First-principles data

(2×1)-reconstructed Si₀.₅Ge₀.₅(100) surface with each dimer atom capped by a single H, band of the Ge-H stretch of GeH bonded to Ge and two Si (one mode per cell) at the reacting site after the step Si-H* + Hf(NEtMe)4 → Si-Hf(NEtMe)3* + HNEtMe, cell covering 1.2 square nanometres | rev-vdW-DF2 (remark: one random arrangement of the alloy; the product may have lower forms) | mean length of the stretching bonds 1.559 Å
oxidative-addition intermediate for Ni(CO)₃(g) + HBr(g) → NiHBr(CO)₃(g), in the singlet state, with the new bonds and those yet to be cleaved | PW6B95-D3(BJ)//ωB97X-D3(BJ) (remark: not checked against measurements) | enthalpy at 298 K relative to the separated reactants -7.0 kJ/mol
sapphire (alumina), Zn_Al-Mg_Al complex, charge 0, spin 1, about C1 symmetry, nucleus: Mg with 6 O at 1.93 to 2.07 Å, part of the defect, 1.99 Å from the atom with the most spin | HSE (remark: the isotropic part lacks core polarization) | isotropic ²⁵Mg hyperfine coupling a 1.77 MHz | axial ²⁵Mg hyperfine coupling b (A∥ = a + 2b) 0.13 MHz
near-interface V_O for SiO₂ on the polar c-plane faces of 4H-SiC, 3.5 Å into the amorphous SiO2 from interface 1, the Si face, (0001), of 4H-SiC against SiO2, total charge 0, reaction: Si-Si + NH3 → Si-NH2 + H-Si | r²SCAN (remark: one path at one site in one model; the bonds that change differ from those named; not checked against measurements) | energy of the initial state relative to the neutral site alone and NH3 in the gas -0.62 eV | energy of the final state relative to the neutral site alone and NH3 in the gas -1.04 eV
V_P near the interface of pseudomorphic In₀.₅Ga₀.₅P on GaAs(001), 0.7 Å into the In0.5Ga0.5P from interface 1, at a site bonded to 3 Ga + 1 In, Fermi level at the VBM of GaAs, against black P | r²SCAN (remark: one site in one model; not converged with the cell's size; not checked against measurements) | formation energy (charge -1) 3.54 eV | formation energy (charge -2) 4.53 eV
SiH₂Br₂(ads) → SiHBr₂(ads) + H(ads) on Si-terminated Mo₅Si₃(110) | rev-vdW-DF2 (remark: this method missed its lab check; it probably has a faster way to split; no saddle was found on the path) | energy of the proposed path's top above the adsorbed reactant 0.00 eV | energy of the proposed path's top relative to the gas-phase reactant -1.47 eV
the transition state of the gas-phase ligand exchange Al(CH3)2Cl + SiH2I2 → Al(CH3)2I + SiH2ClI, singlet path | ωB97X-D3(BJ) | Si-Cl distance (forming bond) 2.31 Å | Si-Cl Mayer bond order (forming bond) 0.69
the gas-phase protolysis Co(tmeda)Cl2 + H2O2 → Co(tmeda)(OOH)Cl + HCl, tmeda: tetramethylethylenediamine | ωB97X-D3(BJ) | Co-Cl distance (reacting bond in the first reactant) 2.21 Å | Co-Cl Mayer bond order (reacting bond in the first reactant) 0.85 | Hirshfeld charge on the Co in the first reactant 0.26 e | H-O distance (reacting bond in the second reactant) 0.97 Å | H-O Mayer bond order (reacting bond in the second reactant) 0.98